With PBE0-D3(BJ) on r2SCAN+rVV10 geometries, we obtain for the reaction Si-C + H2O → Si-OH + H-C of one molecule with one Si-C bond in a-SiC:H with 42 at.% H (modeled as Si40C44H60) (at one 1.91 Å bond picked for a low product, with the attacked Si bonded to 1 H and 3 C, and the leaving C to 1 H and 3 Si at angles of 101°, 103° and 131° to the bond) (remark: the glass is a bond-switching model) a calculated gap of the cell at Γ (before the molecule comes) of 4.47 eV, a calculated gap of the cell at Γ (with the molecule beside it, before it reacts) of 4.48 eV, a calculated gap of the cell at Γ (at the transition state) of 4.42 eV and a calculated gap of the cell at Γ (in the product) of 4.47 eV. With r2SCAN+rVV10, we obtain for the reaction Si-C + HF → Si-F + H-C of one molecule with one Si-C bond in a-SiBCN (8 at.% H, Si28B24N54C8H10 supercell) (representative scissile bond of 1.9 Å, attacked Si center bearing 3 N and 1 C, departing C bearing 2 B and 2 Si, angled 99°, 107° and 119° from that bond) (remark: the glass is a bond-switching model; this glass's gap and easiest reactions may be those of defects; the molecule splits at another bond first) a calculated gap of the cell at Γ (in the product) of 2.71 eV. Calculations on the reaction Al-O + NH3 → Al-NH2 + H-O of one molecule with one Al-O bond in Zr2Al2O7 with an amorphous structure (one 1.79 Å bond screened for low product energy, nearest neighbours 4 O for the attacked Al and 2 Al plus 1 Zr for the leaving O, whose remaining bonds lie 112° and 135° from this one) with PBE0-D3(BJ) on r2SCAN+rVV10 geometries (remark: a learned potential made the glass) yield a calculated gap of the cell at Γ (before the molecule comes) of 6.10 eV and a calculated gap of the cell at Γ (with the molecule beside it, before it reacts) of 6.04 eV. Calculations on the reaction Si-F + NH3 → Si-NH2 + HF of one molecule with one Si-F bond in F-doped silicon oxide (SiOF) with 7 at.% F (amorphous Si36F8O68 model) (at one 1.58 Å bond picked for a low transition state, with the attacked Si bonded to F at 1.58, O at 1.60, O at 1.61 and O at 1.62 Å, and the leaving F to Si at 1.58 Å, the 1st of 2 such) with r2SCAN+rVV10 (remark: the glass is a bond-switching model) yield a calculated gap of the cell at Γ (before the molecule comes) of 6.45 eV, a calculated gap of the cell at Γ (with the molecule beside it, before it reacts) of 6.04 eV and a calculated gap of the cell at Γ (in the product) of 4.92 eV.